Calculations on In3Ga2As5 [R3m] (-1.5% biaxial strain in the (0001) plane) with r2SCAN yield a lattice constant a of 4.134 Å, a lattice constant c of 51.95 Å, a density of 5.563 g/cm³, a mean distance to the nearest neighbour of 2.514 Å, a shortest distance from As to its first shell of neighbours of 2.446 Å and a longest distance from As to its first shell of neighbours of 2.642 Å. With HSE12s, we obtain for hexagonal boron nitride (+3.6% [11-20]/[0001] shear strain) a calculated band gap of 5.65 eV. Experiment gives unstrained BN (hexagonal, P63/mmc) a band gap of 6.4 eV (approximate). Calculations on BaAl2S4 [Cccm] with PET-MAD-S 1.6+D3(BJ) (machine-learned potential) yield a lowest optical phonon at the zone centre (negative if imaginary) of 44.69 cm⁻¹, a mean lattice thermal conductivity at 300 K of 4.550 W/(m K) and a mean lattice thermal conductivity at 300 K with a single isotope of each element of 4.607 W/(m K). Calculations on SrRh2GeP [I4mm] with r²SCAN+rVV10 yield a density of states within about 0.2 eV of the Fermi level of 0.482 states/eV per atom.